{"compound": "a-InGaZnO4 (cooling rate 3 K/ps)", "system": "In atom (bonded to 6 O; 3.28 Å from the defect) at interstitial H (charge -1; as H on metal; nearest metals In at 1.9 Å, Zn at 1.9 Å, Zn at 2.5 Å, In at 3.2 Å and In at 3.3 Å)", "method": "r2SCAN", "remark": "such values missed their lab check, which had only other elements; a learned potential made the glass; usually not the lowest form at this charge; includes a lasting rearrangement of the glass", "¹¹⁵In quadrupole coupling C_Q (eQV_zz/h) [MHz]": -315, "EFG asymmetry parameter η": 0.28}
{"compound": "non-crystalline SiO2 with 4.1 surface OH groups per square nanometer", "system": "RuO4 adsorbed on a full inhibitor layer of pivalic acid (bound by tBuCOOH + OH* → C5H9O2* + H2O; 2.8 per nm²), 1.45 nm² slab cell, gas phase at 10 Pa", "method": "transition-state theory on rev-vdW-DF2//r²SCAN+rVV10", "remark": "not checked against measurements; one patch of a glass that a learned potential made; the slab has a lower form; with estimated vibrations", "log10(θ) at adsorption-desorption equilibrium for the intact molecule, 250 °C, reactions ignored": -7.9}